Mg6S2Te3Se (Cm) was studied in PBEsol, where its effective mass of electrons equals 0.21 m0.
Pb3MgSeSTe2 (Pm, monoclinic) was studied in r²SCAN (remark: doubtful), where its effective mass of electrons equals 0.41 m0.